## diffusion of the interstitial H along the Σ5 (310)[001] symmetric tilt grain boundary in CsCl-type RhAl
RPBE results
remark: not checked against measurements
migration barrier Em, [001] direction: 0.24 eV
migration barrier Em, [1-30] direction: 1.10 eV
migration barrier along the easiest direction, referenced to bulk: -0.09 eV
migration barrier in the easiest direction minus the bulk's, plus the segregation energy: -1.39 eV